Simulation summary

* hydroxylated hexagonal La2O3(0001), with 10.0 OH per nm², reaction O-H* + O-Ta(NtBu)(NEt2)2* → (O)2Ta(NtBu)(NEt2)* + HNEt2 (later ligand exchange; following O-H* + Ta(NtBu)(NEt2)3 → O-Ta(NtBu)(NEt2)2* + HNEt2; the grafted Ta is bonded to one O and one OH of the surface), 1.20 nm² cell: transition-state theory on ωB97M-V//r2SCAN+rVV10 (remark: r2SCAN+rVV10 missed its lab check on barriers; may be largely strain; other bonds change too; the products lie above the transition state) log10 of the rate constant of crossing the barrier in s⁻¹ (100 °C) 6.7, log10 of the rate constant of crossing the barrier in s⁻¹ (200 °C) 7.9, log10 of the rate constant of crossing the barrier in s⁻¹ (300 °C) 8.7, log10 of the rate constant of crossing the barrier in s⁻¹ (400 °C) 9.2
* HfO₂:Gd (6.25 cat%) in the monoclinic P21/c phase with compensating V_O on 1.56% of sites, on a (001) polar-phase template at +3% epitaxial strain, in its own energetically favored orientation, one Hf₃₀Gd₂O₆₃ quasirandom configuration: r2SCAN+rVV10 mean in-plane stress (positive if tensile) 3.7 GPa
* cubic Sc₂O₃ in Ia3̄, Mnᵢ: r2SCAN (remark: this charge state isn't settled) distance from the Mn atom to its nearest neighbour, O (charge +4) 1.91 Å, distance from the Mn atom to its nearest neighbour, O (charge +3) 1.93 Å, distance from the Mn atom to its nearest neighbour, O (charge +1) 2.09 Å, distance from the Mn atom to its nearest neighbour, O (charge 0) 2.19 Å
* amorphous In-Ga-Zn oxide (In:Ga:Zn = 10:1:1), In atom (bonded to 5 O and 1 H; to 5 O without the defect; 2.02 Å from the defect) at two interstitial H from a split H2 (charge 0; as one H on metal and a hydroxyl; the metals nearest to either H are In at 1.9 Å, In at 2.0 Å, In at 2.5 Å, In at 2.6 Å and In at 2.7 Å): r2SCAN (remark: such values missed their lab check, which had only other elements; a learned potential made the glass; the sign means little, as η is near 1) quadrupole coupling C_Q of ¹¹⁵In 211 MHz, field-gradient asymmetry η 0.98
* the aqueous cleavage of the Si-Si bond of SiH(NH2)2-SiH3 (a cluster model of silicon-rich nitride) by F⁻, 3 further explicit waters, etchant at 1 mol/L, associative path: DLPNO-CCSD(T)/CBS//B3LYP-D4 plus ωB97M-V/SMD solvation (remark: this method missed its lab check) Gibbs energy barrier at 25 °C (largest rise from the reactants or any minimum reached first) 66.5 kJ/mol, log10 of the Eyring rate per bond in s⁻¹ (25 °C, 1 mol/L of etchant) 1.1
* HfO₂(1̄11) (monoclinic, fluorinated surface, 18.3 F/nm²), ligand transfer F* + AlCl2(CH3) → Cl* + AlFCl(CH3), which hands Cl to a top Hf atom (originally bonded to 5 F and 3 O), 1.31 nm² slab cell: r2SCAN+rVV10 (remark: not checked against measurements; the starting site has a lower form; the surface is metastable, as it has a lower form) adsorption energy before reaction (negative if bound) -1.42 eV, reaction energy (from the separated reactants to the separated products, in the surface's lowest form found) 0.19 eV
* α-cristobalite SiO₂(101) with a single-silanol density of 4.9 nm⁻², band of the bend of OH bonded to Si (mixed with the Si-O stretch of OH bonded to Si; motion of the slab's own bonds; the higher in wavenumber of 2 such; 2 modes per cell) at the reacting site after the step O-SiMe3* + MoO2Cl2 → O-MoO2Cl* + SiMe3Cl (earlier: SiMe3(NMe2) binds at O-H and loses NMe2 as HNMe2), 1.6 nm² per periodic cell: rev-vdW-DF2 (remark: not checked against measurements; the product may have lower forms) infrared intensity (per cell, field normal to the surface) 160 km/mol
* second transition state (TS2) in the mechanism by which H₃PO₄ cleaves the Sc–N bond of Sc(OH)F(H₂O)-NHSc(OH)₂(H₂O) (a cluster representing ScN) in water, 3 further explicit waters, etchant at 1 mol/L, a path on which the metal first binds the new group; at this point: Sc-N breaks and H transfer: ωB97M-V/SMD//B3LYP-D4 Sc-N Wiberg bond order (bond to the leaving group) 0.12, intrinsic atomic orbital charge on the central Sc 1.42 e, intrinsic atomic orbital charge on the leaving N -1.01 e
* bixbyite In₂O₃(111) with a bridging hydroxyl coverage of 3.4 OH/nm², reaction O-InMe2* + O3 → O-InMe(CH2-OOOH)* (oxidant's insertion; following O-H* + InMe3 → O-InMe2* + CH4; the grafted In is bonded to one O and one OH of the surface), in-plane supercell area 1.78 nm²: transition-state theory on ωB97M-V//r2SCAN+rVV10 (remark: not checked against measurements; a higher saddle may lie on the way; a lower path may exist; one determinant describes ozone poorly) log10 of the rate constant of crossing the barrier in s⁻¹ (from the adsorbed state, 300 °C) 3.7, log10 of the rate constant of crossing the barrier in s⁻¹ (from the adsorbed state, 400 °C) 5.2
* Pbcn TiO₂ (110) slab model (α-PbO₂ prototype, 4 cation layers, no substrate), HF adsorbed on both surfaces at 2 per 35 Å² each, indexed to lattice parameters 4.5, 5.5 and 4.9 Å: r2SCAN+rVV10 (remark: not checked against measurements) surface energy (mean of both faces, relative to the crystal and free HF at 0 K) -0.41 J/m², energy change from the bare film (per HF taken up, negative if favorable) -1.955 eV
* a Si vacancy near the interface of SiO2 on Si0.5Ge0.5(001) strained to Si, 0.9 Å into the Si0.5Ge0.5 from interface 1, at a site bonded to 1 Ge + 2 O + 1 Si: HSE06 (remark: one site in one model; the defect moves or rebonds away from this site; not converged with the cell's size; this method missed its lab check) effective correlation energy U (charge -1) 1.18 eV
* wurtzite-structure AlN containing 12.5 at.% beryllium and 12.5 at.% zirconium relative to total cations, zero stress, single Al₃₆Be₆Zr₆N₄₈ SQS, homogeneous polarization switching via the nonpolar h-BN-like phase: r2SCAN+rVV10 mean travel of the anions relative to the cations 1.082 Å, effective charge of an anion over its travel -2.95 e